First-principles data

Formula  Space group  Theory  Remark  Formation energy per atom [eV per atom]
O6Pb2RuTi  P4/mmm  DFT (PBEsol)  doubtful: it includes the strain energy of another functional's geometry  -1.72
In2GaAlSe6  P-6m2  RPBE+D3  -  -0.51
MnNi2Si  P4_2/mmc  DFT (PBE)  not the ground state; doubtful: it includes the strain energy of another functional's geometry  -0.26
Ag2CuIn  P3m1  PW91  doubtful: it includes the strain energy of another functional's geometry  0.14
BF5Fe  P4/n  PBE+U  -  -2.94
Li2ZrWO6  P4/m  DFT (PBEsol)  -  -2.52
TiP2S6  Fdd2  LAK  doubtful: it includes the strain energy of another functional's geometry  -0.76
PbSiN2  P3m1  PBE+D3(BJ)  -  -0.16
AuPb2SbTe5  P3m1  DFT-LDA  -  -0.13
Lu2O7Pb2  Fd-3m  MACE-MPA-0 (machine-learned potential)  -  -2.27
MoN2Zr  P4/mmm  SCAN  doubtful: it includes the strain energy of another functional's geometry  -1.05
In2N2Sr3Zr3  P-4m2  r2SCAN meta-GGA  doubtful: it includes the strain energy of another functional's geometry  -0.66